Calculations on the Al5Ag4 (100) surface [I4/mmm] (d_slab = 8.6 Å) with HSE06 yield a vacuum work function of 4.22 eV.
Calculations on the SnAg5Au6 (010) surface [C2/m] (d_slab = 8.7 Å) with PBEsol yield a vacuum work function of 4.57 eV.
With PBEsol, we obtain for the NiYSiN (100) surface [P4/nmm] (d_slab = 5.4 Å) a vacuum work function of 3.51 eV.
With vdW-DF-cx, we obtain for the AgSrBa2 (100) surface [Pnma] (d_slab = 4.2 Å) a vacuum work function of 0.62 eV.